r2SCAN on HSE06 geometries run on wurtzite GaN, Mg_{Ga}–Cd_{Ga} center, charge -1, spin 1/2, about Cs symmetry, nucleus: Ga with 4 N at 1.91 to 1.95 Å, 1.91 Å from the atom with the most spin, mean of 2 alike (remark: the isotropic part lacks core polarization; in a test radical the isotropic part was over 25% off the all-electron value) finished: isotropic hf interaction constant a of ⁶⁹Ga = -82.7 MHz, b(⁶⁹Ga) (axial hf term, A∥ = a + 2b) = -1.55 MHz
r2SCAN on HSE06 geometries run on monoclinic Ga2O3, S_{O}–C_{O} center, charge +1, spin 1/2, on the O site with 3 Ga at a mean 1.91 Å and the O site with 3 Ga at a mean 1.91 Å, about C1 symmetry, nucleus: Ga with 5 O at 1.92 to 2.09 Å and 1 S at 2.35 Å, 3.32 Å from the atom with the most spin (remark: this charge is never the stable one; the isotropic part lacks core polarization; in a test radical the isotropic part was over 25% off the all-electron value) finished: isotropic hf interaction constant a of ⁶⁹Ga = 52.7 MHz, b(⁶⁹Ga) (axial hf term, A∥ = a + 2b) = 3.32 MHz